Task: estimate the r2SCAN+rVV10 result for the (0001) surface of Ba5As3 in P63/mcm.
Answer: γ_surf 0.56 J/m²

Task: estimate the DFT (r2SCAN) result for a (30-32) slab of NiScEr in P-62m, hexagonal (spin polarization neglected).
Answer: γ_surf 1.35 J/m²

Task: estimate the r2SCAN+rVV10 result for the (100) surface of LiSn2O3(OH)3 in Cm.
Answer: γ_surf 1.00 J/m²

Task: estimate the DFT (r2SCAN) result for a (11-20) slab of yttrium fluoride in P-3c1, trigonal.
Answer: γ_surf 0.67 J/m²

Q: What does DFT (r2SCAN) give for a (0001) slab of Zr3ScC3Sb in P63mc, hexagonal?
A: The γ_surf is 1.21 J/m².

Q: What does DFT (r2SCAN) give for a (010) slab of Ti3SiO in Cmcm, orthorhombic?
A: The γ_surf is 2.03 J/m².

Q: What does DFT (r2SCAN) give for the (0001) surface of NaLuPt6Ag2B2 in P6/mmm?
A: The γ_surf is 1.15 J/m².

Q: What does DFT (r2SCAN) give for a (111) slab of Fe2SiB2 in Cmmm, orthorhombic?
A: The γ_surf is 1.37 J/m².

Q: What does r2SCAN+rVV10 give for a (111) slab of silicon ditelluride in I213, cubic?
A: The γ_surf is 0.27 J/m².

Q: What does r2SCAN+rVV10 give for a (21-30) slab of ScRbO2 in P63/mmc, hexagonal?
A: The γ_surf is 0.93 J/m².

Task: estimate the DFT (r2SCAN) result for a (210) slab of Al2BiS4 in P4/nnc, tetragonal.
Answer: γ_surf 0.36 J/m²

Q: What does DFT (r2SCAN) give for a (013) slab of PtRhSb in Pnma, orthorhombic?
A: The γ_surf is 1.19 J/m².

Q: What does DFT (PBEsol) give for a (100) slab of Al4Ga2Be2O11 in C2/c, monoclinic?
A: The γ_surf is 1.48 J/m².

Task: estimate the r2SCAN+rVV10 result for the (101) surface of HgZn2BeTe4 in P-42m.
Answer: γ_surf 0.39 J/m²

Task: estimate the r2SCAN+rVV10 result for a (101) slab of CuLaAs2 in P4/nmm, tetragonal.
Answer: γ_surf 1.14 J/m²

Task: estimate the DFT (r2SCAN) result for a (0001) slab of ZnMg2 in P-3, trigonal.
Answer: γ_surf 0.56 J/m²

Task: estimate the r2SCAN+rVV10 result for a (11-20) slab of Th3Ca3F16 in P321, trigonal (remark: may be polar).
Answer: γ_surf 0.77 J/m²

Task: estimate the DFT (r2SCAN) result for a (011) slab of IrTaB in Pnma, orthorhombic.
Answer: γ_surf 2.70 J/m²

Task: estimate the r2SCAN+rVV10 result for a (001) slab of PtTe8 in C2/m, monoclinic.
Answer: γ_surf 0.18 J/m²

Q: What does DFT (r2SCAN) give for the (01-13) surface of Li2PbTe2 in P-3m1?
A: The γ_surf is 0.29 J/m².

Q: What does DFT (r2SCAN) give for the (211) surface of LuRh in Pm-3m?
A: The γ_surf is 1.75 J/m².

Task: estimate the r2SCAN+rVV10 result for a (213) slab of VInMg2N4 in I-42m, tetragonal (remark: may be polar).
Answer: γ_surf 2.37 J/m²

Q: What does DFT (r2SCAN) give for a (311) slab of CuMgAs in F-43m, cubic (remark: perhaps lowered by a distortion)?
A: The γ_surf is 0.96 J/m².

Task: estimate the DFT (r2SCAN) result for a (01-12) slab of Mo2AgNa3O8 in R-3m, rhombohedral.
Answer: γ_surf 0.51 J/m²